Formula & Space group & System & Functional & Remark & Result \\
\hline
Sr$_{5}$Sb$_{2}$O$_{2}$ & Ima2 & C$_{\mathrm{Sb}}$ defect & the study of a defect (r2SCAN+rVV10, against HSE06's band edges) & - & defect formation energy (DFE) with E$_{F}$ at the center of the band gap, under defect-favoring growth conditions 2.65 eV; defect formation energy at mid-gap on the lowest-energy site under the most favorable growth conditions 2.65 eV \\
CaPtCuZn4 & Cmmm & - & r²SCAN & - & elastic shear modulus 33 GPa; modulus of elasticity in tension 89 GPa \\
Sc3SiN2 & P63/mmc & (10-11) surface & r2SCAN+rVV10 & - & E$_{surf}$ 1.9 J/m^2 \\
ordered Mg$_{0.0625}$Zn$_{0.9375}$BeSe$_{2}$ & I$\bar{4}$ & - & B3LYP & - & average volume per atom 21 Å³/atom \\
(111) Ni$_{5}$SiB surface & P4/mmm & - & r²SCAN & - & E$_{vac}$ − E$_{F}$ 5.0 eV \\
SrSbO2Cl & Cmcm & - & r²SCAN & - & high-frequency dielectric constant ε$_{∞}$ (r2SCAN) 3.88 \\
BiRuO$_{5}$ & P1 & - & r2SCAN+rVV10 & - & calculated density 5.87 g/cm3; decomposition energy (negative if stable) 159 meV atom⁻¹; cohesive energy 4.28 eV/atom \\
RuRh$_{5}$ & Cmmm & - & r²SCAN & - & formation enthalpy 0.0 eV/atom \\
(100) HfPd$_{4}$In$_{3}$ surface & I4/mmm & - & r²SCAN & - & E$_{surf}$ 1.1 J/m^2 \\
SrTaO$_{2}$N & P4/mmm & - & r2SCAN+rVV10 & - & magnetization M 0.0 Bohr magnetons per atom \\
(211) Ti$_{3}$Nb$_{2}$Mo surface & P2$_{1}$/m & - & r²SCAN & - & E$_{surf}$ 2.2 J/m^2 \\
SrMg$_{2}$As$_{2}$ & P$\bar{3}$m1 & - & HSE & - & computed band-gap energy 1.9 eV \\
Ir3Si4 & Pnma & - & r²SCAN & - & elastic shear modulus 109 GPa; modulus of elasticity in tension 280 GPa \\
double perovskite La$_{2}$MgSnO$_{6}$ & - & - & an optimally tuned hybrid (PBE-based, with a spin-orbit correction) & - & computed difference between the minimum direct gap and the fundamental gap with the optimally tuned hybrid functional 0.21 eV \\
Mn$_{8}$Ge & Fmmm & - & r²SCAN & - & average volume per atom 15 Å³/atom \\
(11$\bar{2}$0) Ti$_{2}$Cr$_{3}$Si surface & P6$_{3}$/mmc & spin-restricted & r²SCAN & - & E$_{vac}$ − E$_{F}$ 3.9 eV \\
Ga3AlP4 & I-42m & - & DD-RSH-CAM with spin-orbit coupling & - & computed minimum direct energy gap less the fundamental gap with the dielectric-dependent range-separated hybrid DD-RSH-CAM 0.00 eV \\
Mg2ZnO3 & Cmc21 & (110) surface & r2SCAN+rVV10 & - & ionization potential (semilocal DFT) 6.28 eV; electron affinity E$_{ea}$ calculated with a semilocal XC functional 3.14 eV \\
Cu2ZnSiTe3S & Cm & Co on Si's site & r2SCAN, against HSE06's band edges & - & acceptor transition level relative to the valence band maximum 0.46 eV; deepest defect level measured from the nearest band edge 0.46 eV; peak emission energy E$_{em}$ of the defect 0.58 eV; defect capture barrier E$_{b}$ (classical) 1.19 eV \\
(310) Fe$_{8}$Pt surface & I4/mmm & - & r²SCAN & - & E$_{vac}$ − E$_{F}$ 4.1 eV \\
LaPrS3 & Pnma & - & HSE & 4f levels left out & computed lowest direct bandgap 1.66 eV; computed electronic band gap E$_{g}$ with SOC included 1.61 eV \\
ordered Hf$_{1.5}$Zr$_{0.5}$C & R$\bar{3}$m & - & r²SCAN & - & elastic shear modulus 67 GPa; modulus of elasticity in tension 172 GPa \\
(001) Rh$_{3}$BSb surface & P$\bar{1}$ & - & r²SCAN & - & E$_{vac}$ − E$_{F}$ 4.3 eV \\
Pd$_{5}$Al$_{3}$ & Pbam & - & r²SCAN & - & magnetization M 0.0 Bohr magnetons per atom \\